wurtzite CdS, -1.6% (0001) biaxial strain; HSE06@PBE; calculated minimum direct band gap 1.970 eV; vs experiment: unstrained CdS (greenockite, P63mc): band gap 2.4 eV